Within r2SCAN+D3(BJ)-ATM, a neutral Ba vacancy in BaLaNO [Pmc2₁] (32-atom cell, from the pure elements) (remark: doubtful: it relaxed to a cell whose proportions differ from the given one's by over 8%) is found to have a defect formation energy of 5.18 eV.